First-principles data

Within LDA, the AbA BcB CbC polytype of 3-layer WS2 (registry given bottom first, anions in caps) (remark: not checked against measurements) is found to have a valence-band maximum (VBM) vs. vacuum above the slab of -5.376 eV and a CBM vs. vacuum (top surface) of -4.281 eV.
a bilayer of GaSe-type Ga2SSe (Se-Ga-Ga-S from the bottom) on H-MoTe2 in AbA BaaB stacking (sites lettered from the bottom, anions in capitals, strained to a common lattice) was studied in optB86b-vdW (remark: not checked against measurements), where its valence-band maximum (VBM) vs. vacuum above the slab equals -5.370 eV and its CBM vs. vacuum (top surface) equals -4.379 eV.